| Formula | Symmetry | Functional | Remark | Formation energy [eV/atom] |
|---|---|---|---|---|
| NbMoCo6 | P4/mmm | PBEsol | - | -0.1 |
| SnPb7Se4Te4 | Pm | N12 | doubtful: it includes the strain energy of another functional's geometry | -0.4 |
| Sr2Sb2O2Se3 | C2/m | r2SCAN | - | -1.7 |
| Os2Ni9As | P4/mmm | PBEsol | - | 0.1 |